Formula; System; Theory; Remark; Shortest bond from adsorbate F to surface Ga [Å]; Shortest hydrogen bond (O-H···F, from the surface's H to the acceptor) [Å]
F adatom on OH/H-terminated GaAs(110) (one OH per top Ga, one H per top As); adsorbate density 0.74 nm^-2; r²SCAN+rVV10; "a self-trapped state could be lower; the gap nearly closes, so it's sensitive to the cell and method; the surface is metastable, as it has a lower form; at best metastable, as a reacted form is lower in r2SCAN+rVV10; a bond of the surface opens"; 1.81; 1.86